Within AM05, PbMgBa6O2 [Fm-3m] ((001) in-plane biaxial strain of +2%, no out-of-plane cell relaxation) is found to have a D(E) averaged from about 0.2 eV below to about 0.2 eV above EF of 0.989 states/eV per atom.
A 2D form of MoNbS4 (biaxial in-plane strain ε = +1%) was studied in GGA-PBEsol, where its D(E) averaged from about 0.2 eV below to about 0.2 eV above EF equals 0.501 states/eV per atom, its strain-induced change in total energy equals 2.659 meV atom⁻¹ and its avg. in-plane σ2D (tension > 0) equals 1.532 N/m.